Computed values

At the rev-vdW-DF2 level, Re_Mo point defect in suspended monolayer 2H-MoTe₂ (remark: a lower bound, as the guest's own compounds aren't counted; not checked against measurements) shows an uncharged-defect formation energy (Mo-rich, μ_Re from bulk hcp Re) of 1.50 eV and an uncharged-defect formation energy (Te-rich, μ_Re from bulk hcp Re) of 0.97 eV. According to r²SCAN+rVV10, O2 on Se's site in free-standing monolayer 2H-MoSe2 (remark: a lower bound, as the guest's own compounds aren't counted; not checked against measurements) has an E_form of the neutral defect, Mo-rich, O reference: O₂ gas of -2.51 eV and an E_form of the neutral defect, Se-rich, O reference: O₂ gas of -1.49 eV. At the HSE level, O on Se's site in free-standing monolayer 2H-WSe2 (remark: not checked against measurements) shows an E_form (neutral, O₂(g) and Se(s) reservoirs) of -1.36 eV. At the HSE level, S_i within the layer of freestanding monolayer MoS₂ (2H phase) under a biaxial tensile strain of 2% (remark: the same atoms are lower as another defect; not checked against measurements) shows a formation energy of the neutral defect relative to α-S of 5.54 eV, a neutral defect formation energy (Mo-rich) of 6.98 eV and a neutral defect formation energy (S-rich) of 5.54 eV. At the HSE level, a vacancy of W in free-standing monolayer WS2 (2H) under 2% biaxial compression (remark: not checked against measurements) shows an E_f(q = 0), μ_W = μ(bcc W) of 7.65 eV, a neutral defect formation energy (W-rich) of 7.65 eV and a neutral defect formation energy (S-rich) of 4.95 eV. According to rev-vdW-DF2, a vacancy of B beside an adatom of H in free-standing monolayer h-BN (remark: not checked against measurements) has a neutral-defect formation energy versus H₂(g) and α-B of 7.33 eV.